According to r2SCAN, Ti2SiC MAX phase has a formation enthalpy of -0.9 eV atom⁻¹.
At the r²SCAN+rVV10 level, TaBi3O7 (P-1, triclinic) shows a shear elastic modulus of 34 GPa and a Young modulus of 85 GPa.
According to HSE06, ZnCu2Br4 (P-42m, tetragonal) has a highest Γ-point phonon frequency without LO–TO splitting (HSE06) of 202 cm^-1, a maximum IR mode intensity calculated with HSE06 of 151 km/mol per formula unit, a volume-normalised total infrared band strength at the HSE06 level of 2.72 km/mol per Å³, a HSE06 intensity of the strongest IR band as a share of the total IR intensity of 30 % and a wavenumber of the most intense infrared band calculated with HSE06 of 202 cm^-1.
At the r2SCAN level, Na3Ba2Cu2 (R-3m) (spin-orbit: if heavy) shows an electrical resistivity due to phonon scattering at 300 K along the least resistive direction of 39.75 μΩ-cm, a ratio of the largest to the smallest principal resistivity of 1.85, a r2SCAN Ziman electron-phonon resistivity at 77 K, SOC-corrected where applicable of 10.63 μΩ-cm, a relative increase in electron-phonon resistivity with temperature at 300 K in r²SCAN (spin-orbit correction included, if any) of 0.340 % per K, a Drude relaxation time at 300 K (r2SCAN, with any spin-orbit correction) of 12.2 fs and a bare plasma frequency from the r2SCAN functional, after any correction for spin-orbit effects of 2.92 eV.